Simulation summary

RuPdSi₄ in R-3m, substitutional Ge on the Si site (Ge(Si)) (10-fold site), 1 in 16 / r2SCAN meta-GGA (remark: doubtful: it includes the strain energy of another functional's geometry) / substitution energy E_sub 0.5 eV
Pd₅InP in P4/mmm, substitutional As on the P site (As(P)), 1 in 4 / DFT (PBEsol) / density of states within about 0.4 eV of the Fermi energy 0.212 states/eV per atom